reaction Mo((CH3)3CN)2(N(CH3)2)2(g) + NH3(g) → Mo(s) + 5 CH3NCH2(g) + 2 CH4(g)
functional: RPBE//rev-vdW-DF2
remark: this method missed its lab check, putting depositions too far uphill
ΔE_rxn (electronic): 3.61 eV
Δ_rG at 200 °C, p_i = 1 bar for every gas: -0.66 eV
Δ_rG at 300 °C, p_i = 1 bar for every gas: -1.45 eV
Δ_rG at 400 °C, p_i = 1 bar for every gas: -2.22 eV

reaction Ir(CH2CHCH2)3(g) + AlH(CH3)2(g) → IrAl(s) + 11/2 C2H4(g)
functional: r2SCAN+rVV10//rev-vdW-DF2
remark: this method missed its lab check, putting depositions too far uphill
ΔE_rxn (electronic): -1.43 eV
Δ_rG at 200 °C, p_i = 1 bar for every gas: -3.92 eV
Δ_rG at 300 °C, p_i = 1 bar for every gas: -4.42 eV
Δ_rG at 400 °C, p_i = 1 bar for every gas: -4.91 eV

the reaction 1/2 [RhCl(PF3)2]2(g) + 1/4 CH3OH(g) → Rh(s) + 2 PF3(g) + 1/4 CO(g) + HCl(g)
functional: optB88-vdW//rev-vdW-DF2
remark: this method missed its lab check, putting depositions too far uphill
ΔE_rxn (electronic): 1.50 eV
Δ_rG at 200 °C, p_i = 1 bar for every gas: -0.59 eV
Δ_rG at 300 °C, p_i = 1 bar for every gas: -0.97 eV
Δ_rG at 400 °C, p_i = 1 bar for every gas: -1.34 eV

reaction Ru(CH2CHCHCH2)(PhEt)(g) + 8 H2O(g) → Ru(s) + PhEt(g) + 4 CO2(g) + 11 H2(g), PhEt: ethylbenzene
functional: r2SCAN+rVV10//rev-vdW-DF2
remark: this method missed its lab check, putting depositions too far uphill
ΔE_rxn (electronic): 3.27 eV
Δ_rG at 200 °C, p_i = 1 bar for every gas: -2.39 eV
Δ_rG at 300 °C, p_i = 1 bar for every gas: -3.17 eV
Δ_rG at 400 °C, p_i = 1 bar for every gas: -3.98 eV

the reaction Ni(Me-amd)2(g) + 2 SiH3N(CH3)2(g) → NiSi2(s) + 2 CH3NC(CH3)NCH2(g) + 2 CH3NCH2(g) + 5 H2(g), Me-amd: N,N'-dimethylacetamidinate
functional: rev-vdW-DF2
remark: this method missed its lab check, putting depositions too far uphill
ΔE_rxn (electronic): 3.38 eV
Δ_rG at 200 °C, p_i = 1 bar for every gas: -1.08 eV
Δ_rG at 300 °C, p_i = 1 bar for every gas: -1.84 eV
Δ_rG at 400 °C, p_i = 1 bar for every gas: -2.61 eV

reaction 8 Al(CH3CH(CH2)CH3)3(g) + TaCl5(g) → Al3Ta(s) + 5 Al(CH3CH(CH2)CH3)2Cl(g) + 14 CH3C(CH2)CH3(g) + 7 H2(g)
functional: rev-vdW-DF2
remark: this method missed its lab check, putting depositions too far uphill
ΔE_rxn (electronic): 6.42 eV
Δ_rG at 200 °C, p_i = 1 bar for every gas: -7.73 eV
Δ_rG at 300 °C, p_i = 1 bar for every gas: -10.26 eV
Δ_rG at 400 °C, p_i = 1 bar for every gas: -12.79 eV

reaction PtSi(s) + Pt(MeCp)(CH3)3(g) → Pt2Si(s) + 5 C(s) + 4 CH4(g)
functional: r2SCAN+rVV10//rev-vdW-DF2
remark: this method missed its lab check, putting depositions too far uphill
ΔE_rxn (electronic): -5.88 eV
Δ_rG at 200 °C, p_i = 1 bar for every gas: -7.52 eV
Δ_rG at 300 °C, p_i = 1 bar for every gas: -7.82 eV
Δ_rG at 400 °C, p_i = 1 bar for every gas: -8.11 eV

the reaction Ir(C2H4)2(acac)(g) + 47/2 O3(g) → Ir(s) + 9 CO2(g) + 47/2 O2(g) + 15/2 H2O(g), acac: acetylacetonate
functional: optB88-vdW//rev-vdW-DF2
remark: this method missed its lab check, putting depositions too far uphill
ΔE_rxn (electronic): -81.49 eV
Δ_rG at 200 °C, p_i = 1 bar for every gas: -91.78 eV
Δ_rG at 300 °C, p_i = 1 bar for every gas: -94.00 eV
Δ_rG at 400 °C, p_i = 1 bar for every gas: -96.16 eV

reaction Mo(CO)6(g) + Si2Cl6(g) + 3 H2(g) → MoSi2(s) + 6 CO(g) + 6 HCl(g)
functional: optB88-vdW//rev-vdW-DF2
remark: this method missed its lab check, putting depositions too far uphill
ΔE_rxn (electronic): 8.60 eV
Δ_rG at 200 °C, p_i = 1 bar for every gas: 3.44 eV
Δ_rG at 300 °C, p_i = 1 bar for every gas: 2.43 eV
Δ_rG at 400 °C, p_i = 1 bar for every gas: 1.45 eV

TaSi2(s) formation via TaBr5(g) + 9/4 Si2H6(g) → TaSi2(s) + 5/2 SiBr2(g) + 27/4 H2(g)
functional: RPBE//rev-vdW-DF2
remark: this method missed its lab check, putting depositions too far uphill
ΔE_rxn (electronic): 1.76 eV
Δ_rG at 200 °C, p_i = 1 bar for every gas: -1.95 eV
Δ_rG at 300 °C, p_i = 1 bar for every gas: -2.64 eV
Δ_rG at 400 °C, p_i = 1 bar for every gas: -3.35 eV